Calculated properties

## rock-salt PbSe, Cu replacing Pb
r²SCAN+rVV10 results
Bader charge of the Cu atom (defect charge -1): 0.37 e

## ordered Hf₀.₅Zr₀.₅O₂ [P1̄], Cu replacing Hf, an ordered alloy
r²SCAN results
remark: this charge state isn't settled
Bader charge of the Cu atom (defect charge +3): 1.36 e